Computed values

When an N atom (in C9H22N3, which has no bond to the surface; bonded to H and 2 C) of reacted N,N'-diisopropyl-N'',N''-dimethylguanidine (turned into C9H22N3 (with H from the slab, with no bond to the surface)) on (101) surface of α-cristobalite SiO2 with a single-silanol density of 4.9 nm⁻² (adsorbate coverage of 0.61 per nm²) is calculated with PBEsol ΔSCF on r²SCAN+rVV10 geometries (remark: its lab check passed, but had no case like this; other products may be lower), the core-level N 1s binding energy (from the vacuum level of the adsorbate-free surface, calibrated to one measured line) is 405.90 eV.